Simulation summary

- m-hafnium(IV) oxide, substitutional nickel impurity at the hafnium site, net magnetization 2 μB (q = +2), 1 μB (q = +1): hybrid DFT (HSE06) (remark: the same atoms are lower as another defect; such energies were too low in their lab check) vertical emission energy if radiative (electron capture at charge +2) 4.40 eV
- amorphous Si3N4 with 4.3 NH2 and 4.3 NH per nm², reaction N-H* + Hf(NO3)4 → N-Hf(NO3)3* + HNO3, 1.16 nm² cell, gas at 10 Pa: transition-state theory on HSE06-D3(BJ)//r2SCAN+rVV10 (remark: r2SCAN+rVV10 missed its lab check on sticking probabilities; crowded by its periodic images; its edge-sharing tetrahedra may be unusually reactive; one patch of a glass that a learned potential made; the slab has a lower form) log10 of the net rate per site in s⁻¹, ignoring competing reactions (150 °C) 0.2, log10 of the net rate per site in s⁻¹, ignoring competing reactions (250 °C) 2.5, log10 of the net rate per site in s⁻¹, ignoring competing reactions (350 °C) 2.4, log10 of the net rate per site in s⁻¹, ignoring competing reactions (450 °C) 1.6
- elementary step SiBrI₃* → SiI₃* + Br* on the Si-terminated (210) surface of TiSi (cell with b < c < a): harmonic transition-state theory on RPBE//rev-vdW-DF2 (remark: it probably has a faster way to split; no saddle was found on the path) log10 of the reaction probability per collision from the gas (300 °C) 0.0
- amorphous In-Zn oxide (In:Zn = 1:1), In atom (neighbours O at 2.00, 2.13, 2.25 and 2.32 Å; H at 1.80 and 2.36 Å; nearest metal Zn at 2.96 Å; 1.8 Å from the defect) at an O vacancy holding two H (charge 0; as two H on metals; the missing O was bonded to 4 In; nearest metals In at 2.1 Å, In at 2.2 Å, In at 2.2 Å, In at 2.3 Å and Zn at 3.5 Å): r2SCAN ΔSCF (remark: not checked against measurements; a learned potential made the glass) core-level In 3d binding-energy shift (relative to its element's mean in the defect-free film) 0.01 eV
- cubic gold (space group Fm3̄m), free-standing (111) slab, 0.71 nm thick,, 3 monolayers: PBEsol on rescaled r2SCAN geometries density of states at the Fermi level 0.323 states/(eV atom)
- CH₃C(CH₂)CH₃/Mo₃Si(110) (Si-terminated): RPBE//rev-vdW-DF2 (remark: the same calculation in rev-vdW-DF2 missed its lab check) adsorption energy (negative if bound) 0.22 eV, formation energy (against CH4(g) and H2(g)) 3.89 eV
- asymmetric 51.7° grain boundary (6 -8 5)/(2 0 -1) (Σ25) in fluorite NiSi2: r2SCAN + Landauer transport (remark: this method missed its lab check on pure metals' clean boundaries) specific resistance 3.09 fΩ m², mean electron reflection probability (incident from the (6 -8 5) grain) 64.2 %, mean electron reflection probability (incident from the (2 0 -1) grain) 61.8 %, Landauer conductance per area 0.2037 ×10¹⁵ S/m²
- the gas-phase reaction HfI4 + cyclo[NHSiH2NHSiH2] → Hf(NHSiH2NHSiH2I)I3, second reactant: a molecular model of a silazane ring of two Si; surface modeled: silicon nitride: PBE0-D3(BJ)//ωB97X-D3(BJ) (remark: not checked against measurements; the new group bends back onto the metal, which a surface may not allow; a structure keeps a stray imaginary mode) reaction enthalpy at 298 K -106.5 kJ/mol
- reaction [Ga(H₂O)₆]³⁺ + NH₃ ⇌ [Ga(NH₃)(H₂O)₅]³⁺ + H₂O in aqueous solution: PBE0-D3(BJ)/SMD//B3LYP-D4 with 12 explicit outer waters (remark: the same calculation in ωB97M-V/SMD missed its lab check; the method's mean absolute error on like measurements is 2.2 log units) log10 of the binding constant at 25 °C 5.3
- oxidative addition reaction Pt(CH₃)₂ + SiH₂Cl₂ → Pt(SiH₂Cl)(CH₃)₂Cl in the gas phase: transition-state theory with Eckart tunneling on r2SCAN-D4//ωB97X-D3(BJ) (remark: the same calculation in ωB97M-V missed its lab check on rates; overstated, as the saddle lies below the reactants; may be far slower at low pressure) log10 of the rate constant in cm³ molecule⁻¹ s⁻¹ (100 °C, high-pressure limit) -9.6, log10 of the rate constant in cm³ molecule⁻¹ s⁻¹ (200 °C, high-pressure limit) -9.5, log10 of the rate constant in cm³ molecule⁻¹ s⁻¹ (300 °C, high-pressure limit) -9.6, log10 of the rate constant in cm³ molecule⁻¹ s⁻¹ (400 °C, high-pressure limit) -9.9
- substitutional W on the Al site at the Σ3 (112)[11̄0] symmetric tilt grain boundary of CsCl-type RuAl, 1 solute atom per 0.87 nm²: DFT-PBEsol (remark: not checked against measurements) segregation energy from a substitutional site in bulk RuAl (negative if bound) (most stable site) -0.37 eV
- an isolated pair of neutral Se and Rh atoms, lowest electronic state found, positive if the Rh end is positive: scalar-relativistic r2SCAN dipole moment (0.7 Å apart) -2.12 D, dipole moment (0.8 Å apart) -1.87 D, dipole moment (0.9 Å apart) -0.70 D, dipole moment (1 Å apart) -1.80 D, dipole moment (1.1 Å apart) -1.12 D, dipole moment (1.2 Å apart) -0.43 D